Calculated properties

Formula & Symmetry & Functional & Incompressibility [GPa] \\
\hline
MnFe$_{2}$Co intermetallic & C2/m & MEAM (force field) & 180 \\